amorphous MoO3, OH coverage 4.1 nm⁻² (native MoOx model), reaction O-H* + MoO2Cl2 → O-MoO2Cl* + HCl at a full inhibitor layer of pyridine (bound by pyridine → C5H4N* + H*; 2.0 per nm²), less one molecule per cell,, A = 1.46 nm² per cell by optB88-vdW//r²SCAN+rVV10 (remark: not checked against measurements; a lower path may exist; from a constrained structure, not a true saddle; one patch of a glass that a learned potential made; the constraint may raise the top) → transition-state energy relative to the separated reactants -0.10 eV, shift of the transition-state energy by the inhibitor, inhibited less uninhibited surface, each at its best site -0.10 eV
Si0.5Ge0.5(100)-(2×1) with the dangling bond of each dimer atom saturated by one H, reaction Ge-H* + Hf(NEtMe)4 → Ge-Hf(NEtMe)3* + HNEtMe (Hf(NEtMe)4 = tetrakis(ethylmethylamido)hafnium), 1.22 nm² periodic slab, gas held at 10 Pa by transition-state theory on optB88-vdW//r²SCAN+rVV10 (remark: r2SCAN+rVV10 missed its lab check on sticking probabilities; crowded by its periodic images; one random arrangement of the alloy) → log10 of the net turnover frequency in s⁻¹ at 150 °C, neglecting competing reactions 4.1, log10 of the net turnover frequency in s⁻¹ at 250 °C, neglecting competing reactions 3.9, log10 of the net turnover frequency in s⁻¹ at 350 °C, neglecting competing reactions 3.2, log10 of the net turnover frequency in s⁻¹ at 450 °C, neglecting competing reactions 2.4
bare TiN(100), reaction [CH3O3S]* + Mo(CO)6 → [CH3O3S]Mo(CO)5* + CO at a full inhibitor layer of methanesulfonic acid (bound by MeSO3H → CH3SO3* + ½ H2; 5.6 per nm²), 1.78 nm² cell, gas at 10 Pa by transition-state theory on optB88-vdW//r²SCAN+rVV10 (remark: not checked against measurements; with estimated vibrations) → log10 of the net turnover frequency in s⁻¹ at 150 °C, neglecting competing reactions -13.6, log10 of the net turnover frequency in s⁻¹ at 250 °C, neglecting competing reactions -11.4, log10 of the net turnover frequency in s⁻¹ at 350 °C, neglecting competing reactions -9.9
OH-terminated amorphous HfO2 (6.7 OH nm⁻²), reaction Hf(NO3)4 → Hf(NO3)3* + NO3* at a full inhibitor layer of (dimethylamino)trimethylsilane (bound by SiMe3(NMe2) + H* → SiC3H9* + C2H7N; 2.5 per nm²), less one molecule per cell,, A = 1.19 nm² per cell by ωB97M-V//r²SCAN+rVV10 (remark: not checked against measurements; one patch of a glass that a learned potential made) → transition-state energy relative to the separated reactants -1.94 eV, energy barrier with respect to the adsorbed state 0.49 eV, shift of the transition-state energy by the inhibitor, inhibited less uninhibited surface, each at its best site 0.44 eV, reaction energy with the products still adsorbed, referenced to the separated reactants -2.42 eV
bare Mo(110) surface, reaction [O]* + Mo(cht)(CO)3 → [O]Mo(cht)(CO)2* + CO (Mo(cht)(CO)3 = tricarbonyl(cycloheptatriene)molybdenum) at a full inhibitor layer of acetic acid (bound by AcOH → C2H3O* + O* + ½ H2; 3.9 per nm²), 1.54 nm² periodic slab, gas held at 10 Pa by transition-state theory on optB88-vdW//r²SCAN+rVV10 (remark: not checked against measurements; a spectator ligand has slipped on or left its metal; with estimated vibrations) → Arrhenius-form activation energy for release of the gaseous product from the surface at 250 °C 0.96 eV, log10 of the desorption rate constant of the gaseous product in s⁻¹ at 250 °C 8.8
OH-terminated amorphous SiO2 (4.1 OH nm⁻²), reaction O-H* + Co(iPr-amd)2 → O-Co(iPr-amd)* + HiPr-amd (Co(iPr-amd)2 = bis(N,N'-diisopropylacetamidinato)cobalt) at a full inhibitor layer of (dimethylamino)trimethylsilane (bound by SiMe3(NMe2) + H* → SiC3H9* + C2H7N; 2.8 per nm²), A = 1.45 nm² per cell by HSE06-D3(BJ)//r²SCAN+rVV10 (remark: not checked against measurements; one patch of a glass that a learned potential made; the slab has a lower form) → ΔE_rxn (separated reactants → separated products) 0.81 eV
native oxide of tungsten, modeled as amorphous WO3 with 4.1 OH per nm², tetrakis(dimethylamido)molybdenum adsorbed, A = 1.46 nm² per cell by optB88-vdW//r²SCAN+rVV10 (remark: not checked against measurements; one patch of a glass that a learned potential made) → molecular ΔE_ads (negative for binding) -2.22 eV
hydroxylated wurtzite ZnO(0001) (5.6 bridging OH/nm²), reaction HfCl4 → HfCl3* + Cl* at a full inhibitor layer of (dimethylamino)trimethylsilane (bound by SiMe3(NMe2) + H* → SiC3H9* + C2H7N; 2.8 per nm²), less one molecule per cell,, A = 1.44 nm² per cell by r²SCAN+rVV10 (remark: not checked against measurements; the polar slab has an unscreened field) → transition-state energy relative to the separated reactants -3.08 eV, energy barrier with respect to the adsorbed state 0.50 eV, reaction energy with the products still adsorbed, referenced to the separated reactants -3.19 eV
hydroxylated rutile SnO2(110), with 4.7 terminal OH and 4.7 bridging OH per nm², reaction O-H* + RuCp2 → O-Ru(C5H5)* + CpH (RuCp2 = bis(cyclopentadienyl)ruthenium), 1.29 nm² cell, gas at 10 Pa by transition-state theory on r²SCAN+rVV10 (remark: this method missed its lab check on sticking probabilities; an electron probably moves on adsorption; other bonds change too; sensitive to the slab's thickness) → Arrhenius parameter E_a for the rate constant from the adsorbed state at 250 °C 1.69 eV, log₁₀ of the Arrhenius prefactor for the surface reaction starting from the adsorbed state, in s⁻¹, at 250 °C 12.5, log10[k(250 °C)/s⁻¹] for the adsorbed precursor state reacting -3.9
bare W(110) surface, dimethylbis(methylcyclopentadienyl)hafnium adsorbed on a full inhibitor layer of aniline (bound by aniline → C6H6N* + ½ H2; 2.7 per nm²), 1.48 nm² periodic slab, gas held at 10 Pa by transition-state theory on r²SCAN+rVV10 (remark: not checked against measurements; with estimated vibrations) → log10(equilibrium coverage) of the molecularly adsorbed species at 250 °C, as a fraction of sites and with reactions neglected -6.9
bare Cu(111) surface, reaction HfCp(NMe2)3 → C11H22HfN3* + H* (by C-H scission; HfCp(NMe2)3 = (cyclopentadienyl)tris(dimethylamido)hafnium) at a full inhibitor layer of (dimethylamino)dimethyl(octyl)silane (bound by SiMe2(nOct)(NMe2) → SiC12H28N* + ½ H2; 1.3 per nm²), A = 1.48 nm² per cell by optB88-vdW//r²SCAN+rVV10 (remark: not checked against measurements; a product has no bond to the surface, and might desorb; the inhibitors move aside, over an unknown barrier) → reaction energy with the products still adsorbed, referenced to the separated reactants 0.18 eV
bare Ru(0001) surface, reaction Ru(tmm)(CO)3 → C7H5O3Ru* + H* (by C-H scission; Ru(tmm)(CO)3 = tricarbonyl(trimethylenemethane)ruthenium) at a full inhibitor layer of butylphosphonic acid (bound by BuPO3H2 → PC4H10O3* + ½ H2; 5.7 per nm²), less one molecule per cell,, A = 1.57 nm² per cell by rev-vdW-DF2//r²SCAN+rVV10 (remark: not checked against measurements; the reference layer relaxed to a lower form; the top may be a constrained point on the way into the layer) → energy barrier with respect to the adsorbed state 2.27 eV
(0001)-oriented β-Si3N4 surface functionalized with chlorine at 6.0 atoms/nm² and NH at 6.0 groups/nm², reaction Ru(dmbd)(CO)3 → Ru(dmbd)(CO)2* + CO (Ru(dmbd)(CO)3 = tricarbonyl(2,3-dimethylbutadiene)ruthenium), A = 1.50 nm² per cell by rev-vdW-DF2//r²SCAN+rVV10 (remark: r2SCAN+rVV10 missed its lab check on barriers) → energy barrier with respect to the adsorbed state 1.66 eV, transition-state energy relative to the separated reactants 1.25 eV
Ge(100) (2×1) reconstructed surface with every dimer atom capped by one H, reaction PH2(tBu) → PH2* + tBu* (PH2(tBu) = (tert-butyl)phosphine), 1.28 nm² periodic slab, gas held at 10 Pa by transition-state theory on r²SCAN+rVV10 (remark: this method missed its lab check on sticking probabilities; a higher saddle may lie on the way; a lower path may exist; with estimated vibrations) → log₁₀ of the Arrhenius prefactor for the surface reaction starting from the adsorbed state, in s⁻¹, at 250 °C 11.9, log10[k(250 °C)/s⁻¹] for the adsorbed precursor state reacting -18.9
amorphous RuO2 film on Ru(0001) bearing 3.8 OH/nm² (model of the native oxide on Ru), reaction C5H7O2* + H2O → Hacac + OH* at a full inhibitor layer of acetylacetone (enol) (bound by Hacac + OH* → C5H7O2* + H2O; 2.5 per nm²), A = 1.57 nm² per cell by r²SCAN+rVV10 (remark: this method missed its lab check on layers' densities and losses; a higher saddle may lie on the way; an unconfirmed saddle; one patch of a glass that a learned potential made; the saddle covers only an earlier part of the step) → energy barrier with respect to the adsorbed state 1.04 eV, transition-state energy relative to the separated reactants -0.21 eV
hydroxylated hexagonal La2O3(0001), with 10.0 OH per nm², reaction [C4H9S]* + Ru(tmm)(CO)3 → [C4H9S]Ru(tmm)(CO)2* + CO (Ru(tmm)(CO)3 = tricarbonyl(trimethylenemethane)ruthenium) at a full inhibitor layer of butanethiol (bound by BuSH + OH* → C4H9S* + H2O; 5.8 per nm²), less one molecule per cell,, 1.20 nm² cell, gas at 10 Pa by transition-state theory on ωB97M-V//r²SCAN+rVV10 (remark: not checked against measurements; a higher saddle may lie on the way; a spectator ligand has slipped on or left its metal; an unconfirmed saddle; other bonds change too; the slab has a lower form; the surface has many forms, and lower ones may exist; with estimated vibrations) → log10 of the net turnover frequency in s⁻¹ at 150 °C, neglecting competing reactions -33.2, log10 of the net turnover frequency in s⁻¹ at 250 °C, neglecting competing reactions -27.1, log10 of the net turnover frequency in s⁻¹ at 350 °C, neglecting competing reactions -22.9